First-principles data

- HgAg₂SiSe₃Te (space group Cm): optB86b-vdW mean density of states in a window of roughly ±0.2 eV centred on E_F 0.065 states/eV per atom
- Pb₂Pd (space group I4/mcm): PBEsol mean density of states in a window of roughly ±0.2 eV centred on E_F 0.484 states/eV per atom
- Sn₂AuNi₂ (space group P3m1), at 3 GPa: revTPSS mean density of states in a window of roughly ±0.2 eV centred on E_F 0.397 states/eV per atom
- WV (space group Fd-3m): HSE06 mean density of states in a window of roughly ±0.2 eV centred on E_F 0.774 states/eV per atom, avg. Fermi velocity v_F 5.878 10⁵ m/s, ΔE relative to Cmmm 5.42 meV atom⁻¹
- PbSc (space group Cmcm): HSE06 mean density of states in a window of roughly ±0.2 eV centred on E_F 0.439 states/eV per atom, avg. Fermi velocity v_F 5.484 10⁵ m/s
- Au₂HfSr (space group P4/mmm): HSE06 mean density of states in a window of roughly ±0.2 eV centred on E_F 0.554 states/eV per atom
- TiSc₄O₄ (space group I4/m): LDA mean density of states in a window of roughly ±0.2 eV centred on E_F 0.629 states/eV per atom
- AlB₃P₂As₂ (space group P3m1), (0001) plane strained biaxially by +2%, remaining dimensions unchanged: PBEsol mean density of states in a window of roughly ±0.2 eV centred on E_F 0.150 states/eV per atom, E_strained − E_unstrained 8.364 meV atom⁻¹, average of the two in-plane principal stresses (tension taken as positive) 4.934 GPa
- InCo₇ (space group Fm-3m): LDA mean density of states in a window of roughly ±0.2 eV centred on E_F 1.595 states/eV per atom, near-E_F spin polarization -61.22 %, Hill-averaged shear modulus G_H 91.88 GPa, Young's modulus (Voigt–Reuss–Hill average) 242.9 GPa, C11 296.1 GPa, C12 192.4 GPa
- NiCoGe₂Si₂ (space group R-3m): vdW-DF-C09 mean density of states in a window of roughly ±0.2 eV centred on E_F 0.209 states/eV per atom
- orthorhombic NiGe (space group Pnma): r2SCAN+rVV10 mean density of states in a window of roughly ±0.2 eV centred on E_F 0.297 states/eV per atom
- ordered Sn₀.₅Si₀.₁₂₅Ge₀.₃₇₅ (space group Pmm2), [001]–[100] shear strain: +6.75%: HSE06 mean density of states in a window of roughly ±0.2 eV centred on E_F 0.050 states/eV per atom, E_strained − E_unstrained 16.81 meV atom⁻¹, σ_shear 2.772 GPa
- InRu₂Ta (space group Fm-3m): PBEsol mean density of states in a window of roughly ±0.2 eV centred on E_F 0.161 states/eV per atom, avg. Fermi velocity v_F 2.766 10⁵ m/s
- Zn₅Hf (space group Cmmm): r2SCAN-L mean density of states in a window of roughly ±0.2 eV centred on E_F 0.345 states/eV per atom
- AlMoSi (space group Fdd2), constrained to the TaAlSi lattice: HSE12s+SOC mean density of states in a window of roughly ±0.2 eV centred on E_F 0.504 states/eV per atom
- Au2GeSe3 (space group Imm2): r2SCAN+SOC mean density of states in a window of roughly ±0.2 eV centred on E_F 0.266 states/eV per atom
- SnCu₄Pd (space group F-43m): HSE06 mean density of states in a window of roughly ±0.2 eV centred on E_F 0.406 states/eV per atom
- Al₃Rh (space group Cmcm), constrained to the AgAl₃ lattice: HSE06 mean density of states in a window of roughly ±0.2 eV centred on E_F 0.335 states/eV per atom
- Cd3GeN (space group Pm-3m): r2SCAN mean density of states in a window of roughly ±0.2 eV centred on E_F 0.462 states/eV per atom
- PdRhO₂ (space group R-3m), under uniaxial strain of -1% in the [11-20] direction: PBEsol mean density of states in a window of roughly ±0.2 eV centred on E_F 0.164 states/eV per atom, avg. Fermi velocity v_F 5.356 10⁵ m/s, E_strained − E_unstrained 0.471 meV atom⁻¹, uniaxial stress σ (positive in tension) -1.369 GPa
- Zn₂PtHf (space group Fm-3m): HSE06 mean density of states in a window of roughly ±0.2 eV centred on E_F 0.266 states/eV per atom, avg. Fermi velocity v_F 5.302 10⁵ m/s
- ordered PtSe₁.₅Te₀.₅ (space group P3m1), under uniaxial strain of +2% in the [1-100] direction: optB88-vdW mean density of states in a window of roughly ±0.2 eV centred on E_F 0.304 states/eV per atom, E_strained − E_unstrained 3.040 meV atom⁻¹, uniaxial stress σ (positive in tension) 2.095 GPa
- CaHfSb (space group P4/nmm): HSE06 mean density of states in a window of roughly ±0.2 eV centred on E_F 0.251 states/eV per atom
- Rh₂Ba₂Si₃Ge₃ (space group C2), -2.25% [001] uniaxial strain, lateral dimensions fixed: r2SCAN mean density of states in a window of roughly ±0.2 eV centred on E_F 0.398 states/eV per atom, E_strained − E_unstrained 5.138 meV atom⁻¹, uniaxial stress σ (positive in tension) -3.648 GPa